DFT results

crystal & system & theory & remark & result \\
\hline
O vacancy with added NH near the interface of amorphous Al2O3 on amorphous InGaZnO4 & z = 0.7 Å into amorphous InGaZnO4, with z = 0 at interface 2 & HSE & one site in one model; the passivant doesn't stay bonded at the defect; includes a wider rearrangement of the stack; this method missed its lab check & transition level above valence band of amorphous InGaZnO4 (+2/0) 1.46 eV \\
interstitial hydrogen near the interface between amorphous SiO2 and the underlying amorphous InGaZnO4 & on the a-SiO2 side, 5.7 Å from interface 1, bonds: 1 O at charge +1, 1 Si at charge -1 & HISS & one site in one model; one charge is only metastable; includes a wider rearrangement of the stack; its depth differs with its charge; the same calculation in HSE06 missed its lab check & transition level above valence band of amorphous InGaZnO4 (+1/-1) 4.01 eV \\